{"formula": "MgHfSiO5", "sg": "Cc", "xc": "PBEsol", "E_f [eV per atom]": -3.06}
{"formula": "AgGaTeS", "sg": "I2_12_12_1", "xc": "HSE06", "E_f [eV per atom]": -0.49}
{"formula": "CaScCu2Ga2", "sg": "P-3m1", "xc": "PBEsol", "average volume per atom [Å3/atom]": 18.0}
{"formula": "LaRuCuB2", "sg": "I-4m2", "xc": "mBEEF", "DOS within ~0.2 eV of EF [states/eV per atom]": 0.400}